At the PBEsol level, Sb substituting for Pb in Li2PbGeSe4 [I-4] (1 in 4) shows a substitution energy of 1.39 eV.

According to PET-MAD-S 1.6+D3(BJ) (machine-learned potential), a substitutional S impurity at the Se site (site 2 of 5) in Mo4Se5Te3 [P3m1, No. 156] (1/15 substitution) has a substitution energy of -0.39 eV.

According to PET-OMAD-S (machine-learned potential), a substitutional Zn impurity at the Cu site in C15b SnCu4Mg (1/16 substitution) has a substitution energy of -0.16 eV.

According to PBEsol, a substitutional I impurity at the Se site in Pb2SSe [R-3m, No. 166] (1/7 substitution) (remark: doubtful: it includes the strain energy of another functional's geometry) has a substitution energy of -0.12 eV.

According to r²SCAN, a substitutional I impurity at the Se site in ZnCdSSe [R3m, No. 160] (1/7 substitution) (remark: doubtful: it includes the strain energy of another functional's geometry) has a substitution energy of 1.76 eV.

At the MACE-MPA-0 (machine-learned potential) level, P substituting for S (site 2 of 2) in Cd3SSe2 [R3] (1 in 4) shows a substitution energy of 1.30 eV.

According to r²SCAN, a substitutional P impurity at the Se site (site 5 of 5) in Hg2Cd4SSe5 [P3m1, No. 156] (1/15 substitution) has a substitution energy of 2.07 eV.

According to PBE+D3(BJ), Ga substituting for Sn in SnSi3C4 [P-43m] (1 in 8) (remark: doubtful: it includes the strain energy of another functional's geometry) has a substitution energy of -0.31 eV.

According to PBE, Bi substituting for Sn in Mg2SnSiN4 [C2] (1 in 4) has a substitution energy of 2.56 eV.

According to vdW-DF, Bi substituting for Te in WMoS3Te [P3m1] (1 in 4) (remark: doubtful: it includes the strain energy of another functional's geometry) has a substitution energy of 1.10 eV.

At the AM05 level, a substitutional Cd impurity at the Co site in CoTe2 [Pnnm, No. 58] (1/8 substitution) (remark: doubtful: it includes the strain energy of another functional's geometry) shows a substitution energy of 1.29 eV.

According to SevenNet-l3i5 (machine-learned potential), a substitutional Zr impurity at the Sc site (site 2 of 2) in AlGaSc2O6 [R3, No. 146] (1/8 substitution) has a substitution energy of 1.33 eV.

At the PBE level, C substituting for N in Ge3N4 [I-43d] (1 in 16) (remark: doubtful: it includes the strain energy of another functional's geometry) shows a substitution energy of 2.08 eV.

At the optB88-vdW level, a substitutional Hf impurity at the Ti site in C54 TiSi2 [Fddd, No. 70] (1/12 substitution) (remark: doubtful: it includes the strain energy of another functional's geometry) shows a substitution energy of 0.09 eV.

At the MACE-MPA-0 (machine-learned potential) level, a substitutional Hg impurity at the Al site in AlGaScN3 [I4mm, No. 107] (doped at 1 in 5, biaxially strained by -2% in the (001) plane) (remark: doubtful: it relaxed to a cell whose proportions differ from the given one's by over 8%) shows a substitution energy of 5.13 eV.

According to SevenNet-0 (machine-learned potential), a substitutional Cl impurity at the O site (site 1 of 2) in TaCs3O8 [I-42m, No. 121] (1/16 substitution) has a substitution energy of -0.72 eV.